| crystal | symmetry | system | functional | result |
|---|---|---|---|---|
| omega-phase Ti | - | - | MS2 | DOS near EF (about ±0.2 eV) 0.794 states/eV per atom; mean magnitude of the group velocity on the Fermi surface 2.112 10⁵ m/s |
| CaAu2Ge2 | I4/mmm, #139 | lattice parameters set to CaPd2Ge2 values | r²SCAN-L | DOS near EF (about ±0.2 eV) 0.268 states/eV per atom |